Computed values

r2SCAN run on Pt2Ge (Pnma, No. 62) finished: reflectance (λ = 450 nm) = 52 %, reflectance (λ = 550 nm) = 56 %, reflectance (λ = 633 nm) = 56 %, reflectance (λ = 650 nm) = 56 %
r2SCAN run on Sc2Pt4Ga3 (C2/m, No. 12) finished: reflectance (λ = 450 nm) = 43 %, reflectance (λ = 550 nm) = 53 %, reflectance (λ = 633 nm) = 59 %, reflectance (λ = 650 nm) = 60 %
r2SCAN run on Ti8Al4CN3 (P-3m1, No. 164) finished: unscreened free-carrier plasma energy ħω_p = 3.21 eV, minimum Drude plasma frequency over polarization directions = 2.20 eV, lowest plasmon excitation energy = 16.10 eV, solar absorptance at zero transmittance = 48 %, visible transmittance T_vis at a film thickness of 10 nm = 25 %, hyperbolic bandwidth = 0.00 eV
r2SCAN run on Y12Pd6In (Im-3, No. 204) finished: E_form = -0.66 eV/atom
HSE06 run on Tl2MoI4Cl2 (P-1, No. 2) finished: max abs(m) in Mo atomic spheres = 1.97 Bohr magnetons, max abs(m) in I atomic spheres = 0.25 Bohr magnetons
r2SCAN run on mullite-type Bi2Al4O9 finished: ratio of bulk to shear moduli (K/G) = 1.55, longitudinal sound velocity = 6.05 km s⁻¹, shear wave velocity = 3.56 km s⁻¹, average sound speed v_avg = 3.95 km s⁻¹, Debye temperature = 514 K, κph,min = 1.4 W m⁻¹ K⁻¹
r2SCAN+rVV10 run on C12H10Cl2N2 (P-1, No. 2) finished: avg. Bader charge (C) = 0.22 e, avg. Bader charge (H) = 0.04 e, avg. Bader charge (N) = -1.27 e, avg. Bader charge (Cl) = -0.23 e
r2SCAN run on La8Mg2Zn (C2/m, No. 12) finished: interband ε2 at 3 eV = 8.2, interband ε2 at 5 eV = 3.5
r2SCAN run on Sc3Cu (Immm, No. 71) finished: D(EF) = 0.92 per eV per atom
r2SCAN+rVV10 run on SbP2 (C2/m) finished: interband ε2 at 3 eV = 16, interband ε2 at 5 eV = 13
r2SCAN run on ZrPd5Si (P4/mmm, No. 123) finished: Zr 4d partial density of states at the Fermi level per eV per Zr atom = 0.24, Pd 4d partial density of states at the Fermi level per eV per Pd atom = 0.13, Si 3p partial density of states at the Fermi level per eV per Si atom = 0.40
r2SCAN+rVV10 run on Fr2PtSe2 (Immm, No. 71) finished: Fr-site Vzz = -18.9 ×10²¹ V/m², EFG asymmetry (Fr) = 0.90, Se-site Vzz = -24.5 ×10²¹ V/m², EFG asymmetry (Se) = 0.46
r2SCAN run on cobalt arsenic sulfide (CoAsS) (Pmn2_1, No. 31) finished: magnitude of e²qQ/h at the As site = 188 MHz, highest As NQR frequency = 94.2 MHz, S-site Vzz = 8.02 ×10²¹ V/m², EFG asymmetry (S) = 0.71, magnitude of e²qQ/h at the S site = 13.5 MHz, highest S NQR frequency = 7.26 MHz
r2SCAN run on Y6Ge2Se3S (C2/m) finished: unscreened plasma frequency = 3.88 eV, Fermi-surface rms average of vF = 7.09 ×10⁵ m/s, resistivity–mean free path product (ρλ) = 23.8 ×10⁻¹⁶ Ω m², lowest plasma frequency ωp = 3.63 eV, largest intraband plasma frequency = 4.03 eV, ρλ product along the best axis = 21.9 ×10⁻¹⁶ Ω m²
r2SCAN run on Rb2K3NpO6 (C2/m) finished: avg. Bader charge (Rb) = 0.83 e, avg. Bader charge (K) = 0.84 e, avg. Bader charge (Np) = 2.85 e, avg. Bader charge (O) = -1.17 e
r2SCAN run on Nb12MoO33 (P1) finished: Mo-site Vzz = 7.28 ×10²¹ V/m², EFG asymmetry (Mo) = 0.15, magnitude of e²qQ/h at the Mo site = 3.88 MHz, highest Mo NQR frequency = 1.16 MHz
GW (G0W0@r2SCAN) run on NiGa2Se4 (P-3m1, No. 164) finished: computed min. direct gap = 1.48 eV, quasiparticle weight at the valence band maximum = 0.72, CBM quasiparticle weight Z = 0.78
r2SCAN run on YAlIrO6 (P-31c, No. 163) finished: ratio of bulk to shear moduli (K/G) = 2.19, longitudinal sound velocity = 6.54 km s⁻¹, shear wave velocity = 3.48 km s⁻¹, average sound speed v_avg = 3.89 km s⁻¹, Debye temperature = 510 K, κph,min = 1.5 W m⁻¹ K⁻¹
r2SCAN+rVV10 run on Rb3NdHo2Te6 (C2/m, No. 12) finished: density of states effective mass for electrons = 1.3 m₀, CB effective density of states at room temperature = 3.9e+19 cm^-3, energy separation to the next conduction band = 0.21 eV, mh* = 0.53 m₀, hole DOS mass mdh = 1.0 m₀, effective density of states in the valence band at room temperature = 2.6e+19 cm^-3
r2SCAN run on hexagonal Laves phase HoOs2 finished: NN Os–Os separation = 2.55 Å, nearest-neighbour Ho–Os distance = 3.09 Å
r2SCAN run on ZrTa2C2 (Immm, No. 71) finished: L* value = 74, CIE 1976 a* coordinate = 0.00, yellowness (b*) = -1, C*ab = 1
r2SCAN run on Mg2Ir2PdZn5 (P4/mbm, No. 127) finished: reflectance (λ = 450 nm) = 42 %, reflectance (λ = 550 nm) = 50 %, reflectance (λ = 633 nm) = 59 %, reflectance (λ = 650 nm) = 60 %
r2SCAN+rVV10 run on Pd3As2S8 (P-3m1, No. 164) finished: splitting of the top two valence bands = 0.00 eV
r2SCAN run on Pa3N4Se (P4/mmm, No. 123) finished: mean Bader atomic volume of protactinium = 17.6 Å^3, mean Bader atomic volume of nitrogen = 12.2 Å^3, mean Bader atomic volume of selenium = 29.0 Å^3